We ran r2SCAN shifted to the HSE06 gap on TlBi(CO$_3$)$_2$ [C2/c, #15] and found that its refractive index at 589 nm (at 21° from c) is 1.85, its refractive index at 589 nm (along b) is 1.96 and its refractive index at 589 nm (at 45° from a) is 2.01.

We ran r2SCAN shifted to the HSE06 gap on BaGa$_2$SiO$_6$ [C2/c, #15] and found that its refractive index at 589 nm (perpendicular to the bc plane) is 1.68, its refractive index at 589 nm (along b) is 1.69 and its refractive index at 589 nm (along c) is 1.77.

We ran r2SCAN+U+rVV10 shifted to the HSE06 gap on TlPbMnCl$_5$ [C2/c, #15] and found that its refractive index at 589 nm (nearly perpendicular to the ab plane) is 1.91, its refractive index at 589 nm (at 10° from a) is 1.93 and its refractive index at 589 nm (along b) is 1.96.

We ran r2SCAN shifted to the HSE06 gap on LuCuSeS [P3m1] and found that its refractive index at 589 nm (across c) is 3.02 and its refractive index at 589 nm (along c) is 2.94.

We ran r2SCAN+rVV10 shifted to the HSE06 gap on Ca$_2$PbI$_6$ [R$\bar{3}$m, #166] and found that its refractive index at 589 nm (across c) is 2.25 and its refractive index at 589 nm (along c) is 2.22.

We ran r2SCAN+rVV10 shifted to the HSE06 gap on K$_2$LaSbTe$_4$ [P2/m, #10] and found that its refractive index at 589 nm (nearly perpendicular to the ab plane) is 3.21, its refractive index at 589 nm (at 4° from a) is 4.06 and its refractive index at 589 nm (along b) is 4.32.

We ran r2SCAN+U shifted to the HSE06 gap on Co$_3$(PO$_4$)$_2$·H$_2$O [P2$_1$/c, #14] and found that its refractive index at 589 nm (along b) is 1.68, its refractive index at 589 nm (nearly perpendicular to the ab plane) is 1.68 and its refractive index at 589 nm (at 7° from a) is 1.71.

When AgAsBr$_4$ [C2/c, #15] is calculated with r2SCAN+rVV10 shifted to the HSE06 gap, the refractive index at 589 nm (along b) is 2.42, the refractive index at 589 nm (along a) is 2.49 and the refractive index at 589 nm (perpendicular to the ab plane) is 3.18.